harmonic transition-state theory on r²SCAN+rVV10//rev-vdW-DF2 run on decomposition of surface-bound CH₃CC to surface-bound CH₂CC and hydrogen adatom on Ru(10-11) (remark: the same calculation in rev-vdW-DF2 missed its lab check on barriers) finished: log10 of the forward rate constant in s⁻¹ (200 °C) = 7.2, log10 of the forward rate constant in s⁻¹ (300 °C) = 8.1, log10 of the forward rate constant in s⁻¹ (400 °C) = 8.8, log10 of the backward rate constant in s⁻¹ (300 °C, per site at unit coverages) = 6.1
harmonic transition-state theory on r²SCAN+rVV10//rev-vdW-DF2 run on splitting of chemisorbed SiFI₂ into adsorbed SiI₂ and a fluorine adatom on Si-terminated NiSi₂(111) (remark: the same calculation in rev-vdW-DF2 missed its lab check on barriers; a reactant or product has no intact minimum) finished: log10 of the forward rate constant in s⁻¹ (200 °C) = 1.3, log10 of the forward rate constant in s⁻¹ (300 °C) = 3.3, log10 of the forward rate constant in s⁻¹ (400 °C) = 4.7
r²SCAN+rVV10 run on 1-methoxy-2-methyl-2-propanol adsorbed on α-cristobalite SiO2(101) with 4.9 single silanols per nm², coverage 0.61 per nm², intact (remark: this method missed its lab check) finished: adsorption energy (negative if bound) = -1.11 eV
CCSD(T)//ωB97X-D3(BJ) run on gaseous NbOBr3, name: tribromooxoniobium (remark: not checked against measurements) finished: vertical ionization energy = 10.94 eV, adiabatic ionization energy = 10.75 eV, vertical electron affinity = 1.81 eV, adiabatic electron affinity = 2.37 eV, anion vertical detachment energy = 2.67 eV
r²SCAN+rVV10 run on monoclinic (P21/c) ZrO2 with Mg on 3.12% of the cation sites and compensating vacancies on 1.56% of the O sites, clamped to the polar phase's (001) plane at +1% biaxial strain, in its own lowest orientation, one quasi-random Zr31MgO63 cell (remark: not checked against measurements) finished: shortest edge of the pseudocubic cell = 5.109 Å, middle edge of the pseudocubic cell = 5.247 Å, longest edge of the pseudocubic cell = 5.314 Å
scalar-relativistic r²SCAN run on two-atom system of uncharged Xe and Os in free space, lowest electronic state found, spin-unrestricted finished: expectation value of S² (2.6 Å apart) = 6.01, expectation value of S² (2.8 Å apart) = 6.01, expectation value of S² (3 Å apart) = 6.01, expectation value of S² (3.25 Å apart) = 6.01
r²SCAN on r²SCAN+rVV10 geometries run on Ge(100)-(2×1) with every dimer capped by one OH and one H, the OH groups aligned on one side of the row, Hf atom (in Cl3Hf; bonded to 3 Cl, and to 2 O of the surface) of the adsorbed product of the step O-H* + HfCl4 → O-HfCl3* + HCl, coverage 0.78 per nm² (remark: the product may have lower forms) finished: Bader charge of Hf (ground state) = 2.44 e
PBEsol on r²SCAN+rVV10 geometries run on rutile TiO₂ with 2 Al_Ti and 1 V_O per 16-f.u. cell, lowest arrangement found, (100) film at -2% biaxial strain, space group Cm, the ideal rutile cell's axes (remark: not checked against measurements; the rutile cell can't hold a distortion that may lower it) finished: mean Born effective charge of O along a = -2.78 e, mean Born effective charge of O along b = -2.63 e, mean Born effective charge of O along c = -3.43 e
transition-state theory on r²SCAN+rVV10 run on organosilicate glass (SiCOH) with CH2 as a quarter of its bridges (modelled as Si32C16O48H32), reaction Si-C + H2 → Si-H + H-C of one molecule with one Si-C bond, at one 1.88 Å bond picked for a low transition state, with the attacked Si bonded to 1 O and 3 C, and the leaving C to 2 H and 2 Si at angles of 107°, 108° and 117° to the bond (remark: not checked against measurements; the glass is a bond-switching model; other bonds change too; no tunnelling or back reaction) finished: log10 of the prefactor in s⁻¹ (including the zero-point term, 900 °C) = 11.4
HSE06-D3(BJ)//r²SCAN+rVV10 run on H/Si(110) (1 H on each first-layer Si), reaction Si-H* + BCl3 → Si-Cl* + BHCl2, 1.25 nm² cell (remark: r2SCAN+rVV10 missed its lab check on barriers) finished: activation barrier (from the adsorbed state) = 0.97 eV, transition-state energy (relative to the separated reactants) = 0.61 eV
B3LYP-D4/C-PCM with 12 explicit outer waters run on [Pb(NO₃)(OH)(H₂O)₃] in water, pentagonal pyramidal, singlet, ligand bound by 2 O; ligand, in any protonation state: nitrate finished: mean bond length from Pb to the ligand's O = 2.892 Å, mean bond length from Pb to hydroxide = 2.268 Å, mean bond length from Pb to water = 2.632 Å, number of hydrogen bonds donated to the outer waters = 6, number of hydrogen bonds accepted from the outer waters = 6
PBEsol (partly with r²SCAN force constants) + T-matrix and Boltzmann transport run on diamond (carbon), Ba_C, neutral, 1e20 defects/cm³ (remark: the same calculation in r2SCAN missed its lab check; from a small supercell, whose images affect the defect strongly) finished: mean phonon-defect scattering rate from the force-constant change alone (4 THz) = 0.42 ns⁻¹, mean phonon-defect scattering rate from the force-constant change alone (6 THz) = 2.3 ns⁻¹, mean phonon-defect scattering rate from the force-constant change alone (8 THz) = 8.4 ns⁻¹, mean phonon-defect scattering rate from the force-constant change alone (12 THz) = 88 ns⁻¹, mean phonon-defect scattering rate from the force-constant change alone (16 THz) = 220 ns⁻¹, mean phonon-defect scattering rate from the force-constant change alone (24 THz) = 160 ns⁻¹
r²SCAN+rVV10//rev-vdW-DF2 run on Rh(cyclo[C(CH2)CHCHCHCH])(chd) adsorbed on Rh(211), chd: 1,3-cyclohexadiene (remark: the same calculation in rev-vdW-DF2 missed its lab check; a bond is so stretched that an adsorbate may be little more than its pieces; the slab's lower magnetic state isn't used) finished: formation energy (against Rh(s), CH4(g) and H2(g)) = 9.87 eV
HSE06-D3(BJ)//r²SCAN+rVV10 with a ωB97M-V cluster correction run on H/4H-SiC(0001) at a coverage of one H on every surface Si site, etch step (*C)3SiH + H2O(g) → (*C)3Si(OH) + H2(g) (H2O replacing H), 0.98 nm² cell (remark: r2SCAN+rVV10 missed its lab check on barriers; on the hexagonally stacked one of this polytype's two terraces) finished: activation barrier (from the adsorbed state) = 1.71 eV, transition-state energy (relative to the separated reactants) = 1.60 eV, reverse barrier (from the adsorbed products) = 2.55 eV
CCSD(T)//ωB97X-D3(BJ) run on dissociative electron capture by gaseous GeCl(NH₂) to give Ge(NH₂)⁻ and atomic chlorine (remark: not checked against measurements) finished: thermochemical threshold energy at 0 K = 3.91 eV
r²SCAN+rVV10 run on Cl-terminated (-111) surface of monoclinic HfO₂ with 9.2 Cl atoms per nm², reaction Hf* + 4 Cl* + CH3OH(g) → Hf vacancy + HfCl3(OCH3)(g) + HCl(g) at a top Hf atom (originally bonded to 4 O and 3 Cl), 1.31 nm² cell (remark: this method missed its lab check on which materials etch; includes the strain of a crowded layer; may include a rearrangement of the surface) finished: overall reaction energy per atom removed = 1.56 eV
RPBE on r²SCAN+rVV10 geometries run on short-circuited metal-insulator-metal stack (metal: Al(111), insulator: wurtzite Al₀.₆₇Sc₀.₃₃N(0001)), 8 cation planes thick, ordered alloy with zigzag chains of the rarer cation, fcc Al strained to fit the film, abrupt single-domain model (remark: not checked against measurements; an electrode reconstructed) finished: out-of-plane electric field in the film (negative if it opposes the polarization) = 0.8 MV/cm
rev-vdW-DF2 run on a 5-atom Ag cluster on monolayer h-BN, unreacted with the surface (remark: the same calculation in r2SCAN+rVV10 missed its lab check; the program warned about an electronic state) finished: energy of the heaped or upright form less the flat-lying form = 0.33 eV
B2GP-PLYP-D3(BJ)//ωB97X-D3(BJ) run on dissociative electron capture by gaseous WCl₄(OH) to give WCl₃(OH)⁻ and atomic chlorine (remark: not checked against measurements) finished: thermochemical threshold energy at 0 K = 1.31 eV
r²SCAN-D4/SMD//B3LYP-D4 with 12 explicit outer waters run on ligand exchange [Sn(OH)₄(H₂O)₂] + C₂H₅NO₂ → [Sn(C₂H₄NO₂)(OH)₃(H₂O)] + 2 H₂O in water, ligand, in any protonation state: glycinate (remark: not checked against measurements, and ωB97M-V/SMD's mean absolute error on binding constants is 1.8 log units) finished: log10 of the equilibrium constant at 25 °C = 2.5
r²SCAN-D4//ωB97X-D3(BJ) run on the gas-phase dissociative ionization e⁻ + Hacac → CH3C(OH)CHCO + CH3⁺ + 2 e⁻, parent molecule: acetylacetone (enol) finished: thermochemical threshold energy at 0 K = 13.69 eV
PBEsol on rescaled r²SCAN geometries run on copper (Cu) (space group Fm-3m), (111) cleavage with Mo replacing Cu atoms at the fracture plane, 4.52 Mo per nm² or 1 per 4 primitive cells of the plane, neutral cell, cut between atomic planes 2.06 Å apart (remark: not checked against measurements; may be of another magnetic state) finished: relaxed work of separation (both faces together) = 3.47 J/m²
RPBE run on Si(001) surface covered with Si₄O₅N₂, Si dangling bond (backed by three Si, a centre of the Pb family) near the interface, 0.9 Å into the Si from interface 1, total charge 0, reaction: Si• + HF → Si-F + H (remark: one path at one site in one model; a route with other bond changes is lower; the released atom ends up bonded, not free; not checked against measurements) finished: energy of the transition state relative to the neutral dangling bond alone and HF in the gas = 1.54 eV
detailed balance with unit sticking on rev-vdW-DF2 run on HCl on Al-terminated Al₃Ta(110) (remark: this method missed its lab check on binding energies) finished: log10 of the desorption rate constant in s⁻¹ (200 °C) = 11.2, log10 of the desorption rate constant in s⁻¹ (300 °C) = 11.6, log10 of the desorption rate constant in s⁻¹ (400 °C) = 11.9